Calculated properties

With rev-vdW-DF2, we obtain for AlMe2Cl adsorbed on bare Re(0001) (coverage 0.95 per nm², intact) (remark: at best metastable, as a reacted form is lower in r2SCAN+rVV10) a shortest bond from adsorbate Al to surface Re of 2.63 Å.
With harmonic transition-state theory on optB88-vdW//rev-vdW-DF2, we obtain for loss of one Br atom from adsorbed SiBr<sub>3</sub>N(CH<sub>3</sub>)<sub>2</sub> to the surface, forming SiBr<sub>2</sub>N(CH<sub>3</sub>)<sub>2</sub>* and Br*, on Si-terminated NbSi<sub>2</sub>(10-12) (remark: the same calculation in rev-vdW-DF2 missed its lab check on barriers) a log10 of the forward rate constant in s⁻¹ (200 °C) of 8.5, a log10 of the forward rate constant in s⁻¹ (300 °C) of 9.3, a log10 of the forward rate constant in s⁻¹ (400 °C) of 9.9, a log10 of the backward rate constant in s⁻¹ (300 °C, per site at unit coverages) of -4.0 and a log10 of the reaction probability per collision from the gas (300 °C) of -1.9.
With rev-vdW-DF2, we obtain for the reaction SiH3F* → SiH2F* + H* on Si-terminated CoSi2(111) (remark: not checked against measurements) a reaction energy (each species adsorbed separately) of -0.99 eV.
Calculations on the molybdenum film growth reaction MoF<sub>6</sub>(g) + 6 Al(CH<sub>3</sub>)<sub>3</sub>(g) → Mo(s) + 6 Al(CH<sub>3</sub>)<sub>2</sub>F(g) + 3 C<sub>2</sub>H<sub>6</sub>(g) with optB88-vdW//rev-vdW-DF2 (remark: this method missed its lab check, putting depositions too far uphill) yield an electronic reaction energy of -8.93 eV, a reaction free energy with each gas at 1 bar (200 °C) of -9.71 eV, a reaction free energy with each gas at 1 bar (300 °C) of -9.92 eV and a reaction free energy with each gas at 1 bar (400 °C) of -10.12 eV.
Calculations on V_O in amorphous In-Zn-O (In:Zn = 5:1 at. ratio) (mean over sites) with r2SCAN meta-GGA (remark: a learned potential made the glass; probably too shallow; leaves out levels buried in the valence band, so may be too shallow; some of its traps are shallow in r2SCAN, and may ionise in a larger cell) yield a filled Kohn-Sham defect level relative to the conduction band minimum (charge 0) of -0.25 eV.
With PBEsol on r2SCAN+rVV10 geometries, we obtain for an unsupported 4-cation-layer (101) slab cleaved from ferroelectric o-ZrO<sub>2</sub> (Pca21) (polar axis c, bare) (remark: not checked against measurements; includes the effect of the field from its faces' net charge) an excess energy per surface area (mean of both faces, relative to the crystal) of 1.619 J/m² and an energy relative to the bulk monoclinic (P21/c) phase of 989.1 meV per cation.
Calculations on the gas-phase reaction GeH3(NCO) → GeH2 + HNCO with PBE0-D3(BJ) yield a magnitude of the transition state's imaginary frequency of 1343 cm-1, a Ge-H distance in the transition state (breaking bond) of 1.643 Å, a Ge-N distance in the transition state (breaking bond) of 2.122 Å and a N-H distance in the transition state (forming bond) of 1.363 Å.
With HSE06 (partly with r2SCAN force constants) + T-matrix and Boltzmann transport, we obtain for As<sub>O</sub> in corundum (Al<sub>2</sub>O<sub>3</sub>) (charge +5, As relaxed off the site, like an interstitial beside a vacancy, no free-carrier scattering, 1e20 defects/cm³, 300 K, relaxation-time approximation) (remark: the same calculation in r2SCAN missed its lab check on dopants that give free carriers; the defect's scattering is probably a little low; rough, as an atom is too loosely held to be harmonic) a phonon frequency (below which 50% of the heat is carried) of 4.7 THz and a phonon mean free path (below which 50% of the heat is carried) of 24 nm.
Calculations on CHCHCHCHCHCC(ads) on Cu(111) with r2SCAN+rVV10//rev-vdW-DF2 (remark: the same calculation in rev-vdW-DF2 missed its lab check) yield a formation energy (against CH4(g) and H2(g)) of 10.78 eV.
With HSE06 on r2SCAN+rVV10 geometries, we obtain for tetragonal (P42/nmc) ZrO2 with Al on 6.25% of the cation sites and compensating vacancies on 1.56% of the O sites (clamped to the polar phase's (111) plane at -2% biaxial strain, in its own lowest orientation, one quasi-random Zr30Al2O63 cell) (remark: the same calculation in r2SCAN+rVV10 missed its lab check) an energy relative to the antipolar Pbca film of -25.9 meV per formula unit.
With r2SCAN ΔSCF on r2SCAN+rVV10 geometries, we obtain for a C atom (bonded to 3 H and C) of intact adsorbed EtSH on bare (0001)-oriented β-Si<sub>3</sub>N<sub>4</sub> surface (coverage 0.67 per nm²) (remark: its lab check passed, but had no case like this; the surface is metastable, as it has a lower form; at best metastable, as a reacted form is lower) a core-level C 1s binding energy (from the vacuum level of the adsorbate-free surface, calibrated to one measured line) of 290.94 eV.
Calculations on the gas-phase dissociative electron attachment e⁻ + GaMe(SMe) → GaMe + SMe⁻ with CCSD(T)//ωB97X-D3(BJ) (remark: not checked against measurements) yield a thermochemical threshold energy at 0 K of -0.02 eV.
With HSE06 hybrid DFT, we obtain for an O vacancy with added Cl near the interface of amorphous SiO2 on amorphous InGaZnO4 (1.2 Å into the amorphous InGaZnO4 from interface 2) (remark: one site in one model) a net spin moment (charge state 0) of 1 μB, a length of the Cl atom's shortest bond, to In (charge state 0) of 2.598 Å, an intrinsic atomic orbital (IAO) charge of the Cl atom (charge state 0) of -0.26 e and a largest Hirshfeld spin of one atom, on In (charge state 0) of 0.40 μB.
With DD-RSH-CAM, we obtain for Sb<sub>W</sub> in 2H-WSe<sub>2</sub> (P6<sub>3</sub>/mmc, No. 194) (remark: a charge may not be stable; this method missed its lab check) a transition level above valence band (-1/-2) of 1.42 eV and a transition level below conduction band (-1/-2) of 0.09 eV.
With TASK on r2SCAN+rVV10 geometries, we obtain for 2H-MoSe2 (P63/mmc) with Cl on 6.25% of the Se sites (2.0×10²¹ cm⁻³) (bulk layered crystal, periodic array of neutral dopants, at the undoped r2SCAN+rVV10 lattice, no spin-orbit coupling) (remark: not checked against measurements; its carriers are neither clearly free nor bound) a magnetic moment per dopant of 0.98 μB, a magnetic moment on Cl of 0.04 μB and a magnetic moment on Cl's neighbors of 1.26 μB.
With r2SCAN+rVV10 on rescaled r2SCAN geometries, we obtain for He<sub>i</sub> in Al<sub>3</sub>Sc (Pm-3m, No. 221) (under 1 bar of He, if no compound forms) (remark: not checked against measurements) a log10 of the solubility in He atoms per host atom (100 °C) of -48.4, a log10 of the solubility in He atoms per host atom (400 °C) of -29.9 and a log10 of the solubility in He atoms per host atom (800 °C) of -21.3.
With B2GP-PLYP-D3(BJ)//ωB97X-D3(BJ), we obtain for the gas-phase ion-pair formation e⁻ + NbO → Nb⁺ + O⁻ + e⁻ (remark: not checked against measurements; an atom's spin-orbit lowering may be too small) a thermochemical threshold energy at 0 K of 13.09 eV.
Calculations on the reaction Al(acac)* + 2 F* → Al vacancy + AlF2(acac)(g) at a top Al atom (originally bonded to 5 F) on amorphous AlF<sub>3</sub> (1.39 nm² cell) with RPBE//r2SCAN+rVV10 (remark: not checked against measurements; one site of one small amorphous model) yield a desorption energy of the etch product of 1.47 eV.
Calculations on the reaction butanal → C4H7O* + H* (by C-H scission, with the H going to the surface's N) on bare TiN(100) (1.16 nm² cell) with r2SCAN+rVV10 yield a H-N distance at the transition state (a bond that the reaction forms) of 1.33 Å, a C-H distance at the transition state (a bond that the reaction breaks) of 1.43 Å and a lower bound on the transition state's imaginary frequency of 1336 cm-1.
Calculations on Al(N(CH3)2)2Cp adsorbed on Al-terminated Al3Ta(110) with rev-vdW-DF2 (remark: this method missed its lab check on binding energies) yield a harmonic free energy of adsorption at 10 Pa (200 °C) of -1.37 eV, a harmonic free energy of adsorption at 10 Pa (300 °C) of -1.02 eV and a harmonic free energy of adsorption at 10 Pa (400 °C) of -0.68 eV.
With LAK, we obtain for C14 ReBe<sub>2</sub> (remark: not checked against measurements) a product ρλ of resistivity and mean free path (constant mean free path, along a) of 11.0 ×10⁻¹⁶ Ω m², a product ρλ of resistivity and mean free path (constant mean free path, along c) of 7.47 ×10⁻¹⁶ Ω m² and a product ρλ of resistivity and mean free path (constant mean free path, averaged over directions) of 9.49 ×10⁻¹⁶ Ω m².
With DD-r2SCAN, we obtain for Rh on C's site in C (Fd-3m) (in its lowest form at each charge) a transition level above valence band (+1/0) of 3.02 eV, a pressure coefficient of the transition level's height above the valence band (+1/0) of 4 meV/GPa and a pressure coefficient of the transition level's depth below the conduction band (+1/0) of 2 meV/GPa.
Calculations on Pb-doped polar orthorhombic Hf<sub>0.5</sub>Zr<sub>0.5</sub>O<sub>2</sub> (Pca2₁) with Pb on 6.25% of cation sites and charge-compensating vacancies on 3.12% of O sites (stress-free, one quasi-random Hf15Zr15Pb2O62 cell) with HSE06 hybrid DFT (remark: not checked against measurements) yield a calculated band gap (counting any defect levels) of 4.03 eV.
Calculations on the gas-phase reaction SiF3(OEt) → SiF2(OEt) + F with a collision-limit estimate on PBE0-D3(BJ) (remark: not checked against measurements) yield a log10 of an upper bound on the high-pressure rate constant in s⁻¹ (200 °C) of -54.4, a log10 of an upper bound on the high-pressure rate constant in s⁻¹ (300 °C) of -41.8 and a log10 of an upper bound on the high-pressure rate constant in s⁻¹ (400 °C) of -32.9.
With HSE06 ΔSCF on r2SCAN geometries, we obtain for the S<sub>O</sub>–Vac<sub>O</sub> complex in m-HfO<sub>2</sub> (charge +2, on the O site with 3 Hf at 2.04 to 2.14 Å, atom: S with 4 Hf at 2.43 to 2.71 Å and 6 O at 2.64 to 3.13 Å, part of the defect) (remark: such values missed their lab check, which had only other elements) a core-level S 2p binding-energy shift (relative to S on O's site at charge 0) of 1.02 eV.
Calculations on the gas-phase ligand exchange MoO2Br2 + SiH3N(CH3)2 → MoO2(N(CH3)2)Br + SiH3Br with transition-state theory with Eckart tunneling on PBE0-D3(BJ)//ωB97X-D3(BJ) (remark: not checked against measurements) yield a log10 of the rate constant in cm³ molecule⁻¹ s⁻¹ (100 °C, high-pressure limit) of -19.8, a log10 of the rate constant in cm³ molecule⁻¹ s⁻¹ (200 °C, high-pressure limit) of -19.0, a log10 of the rate constant in cm³ molecule⁻¹ s⁻¹ (300 °C, high-pressure limit) of -18.5 and a log10 of the rate constant in cm³ molecule⁻¹ s⁻¹ (400 °C, high-pressure limit) of -18.1.
With PBE0-D3(BJ)//ωB97X-D3(BJ), we obtain for the gas-phase dissociative ionization e⁻ + RuCpEt(CO) → RuCp(CO)⁺ + C2H5 + 2 e⁻ (remark: not checked against measurements) a thermochemical threshold energy at 0 K of 9.42 eV.
Calculations on the reaction SiCl2(g) + Cl* → SiCl3* (insertion in a surface bond) at a surface Si atom on Si(001)-(2×1)-Cl surface, one P atom located just below the surface reaction site (2.36 nm² cell) with rev-vdW-DF2//r2SCAN+rVV10 (remark: not checked against measurements) yield an adsorption energy before reaction (negative if bound) of -0.14 eV and a reaction energy (from the separated reactants to the product) of -1.18 eV.
Calculations on an O atom (bonded to 2 In and 1 Ga; 2.39 Å from the defect) at interstitial H (charge -1; as a hydroxyl; nearest metals Ga at 2.4 Å, In at 2.5 Å, Ga at 3.0 Å, In at 3.3 Å and Ga at 3.3 Å) in amorphous In-Ga-Zn-O (In:Ga:Zn = 1:2:1) with LAK on r2SCAN geometries (remark: such values missed their lab check; a learned potential made the glass; metals trap two of the electrons, and in HSE06 such forms are almost never as stable as charge +1; includes a lasting rearrangement of the glass) yield a quadrupole coupling C_Q of ¹⁷O of 5.40 MHz.
With transition-state theory on PBE0-D3(BJ) on r2SCAN+rVV10 geometries, we obtain for one N2 molecule in hydrogenated amorphous silicon, with 10% H (modelled as H12Si108) (remark: not checked against measurements; a learned potential made the glass; for the intact gas, which may also react with the glass; may be too low, as a cell with no path isn't counted; uncertain by an order of magnitude or more; a real film may be far more permeable; in some cells the gas is partly an ion, which semilocal DFT favours) a log10 of the permeability in mol/(m s Pa) (dilute gas, 25 °C, median over 3 cells) of -57.4, a log10 of the permeability in mol/(m s Pa) (dilute gas, 200 °C, median over 3 cells) of -41.9 and a log10 of the permeability in mol/(m s Pa) (dilute gas, 400 °C, median over 3 cells) of -34.0.
With RPBE//rev-vdW-DF2, we obtain for the reaction CH2NH2* → CH2* + NH2* on Si-terminated hexagonal MoSi2(10-11) (remark: not checked against measurements; the surface itself rearranges) a reaction energy (each species adsorbed separately) of -1.16 eV.
Calculations on a Zn atom (with a share of the trapped electrons; neighbours O at 1.97, 2.00 and 2.01 Å; nearest metal In at 2.53 Å; 2.34 Å from the defect) at an O vacancy holding one H (charge -1; as H on metal; the missing O was bonded to 1 In, 1 Ga and 2 Zn; nearest metals Zn at 2.1 Å, In at 2.3 Å, Zn at 2.3 Å, Ga at 2.5 Å and Ga at 3.4 Å) in amorphous In-Ga-Zn-O (In:Ga:Zn = 1:1:2) with HSE06 ΔSCF on r2SCAN geometries (remark: not checked against measurements; a learned potential made the glass; metals trap two of the electrons, and in HSE06 such forms are almost never as stable as charge +1; includes a lasting rearrangement of the glass; without the cell's charged background, about 0.2 eV higher per unit of positive charge) yield a core-level Zn 2p binding-energy shift (relative to its element's mean in the defect-free film) of 0.12 eV.